First-principles data

| formula | symmetry | functional | r2SCAN bandgap divided by the mean electron effective mass [eV/mₑ] |
|---|---|---|---|
| BaCd$_2$P$_2$ | P$\bar{3}$m1, no. 164 | r²SCAN | 5.8 |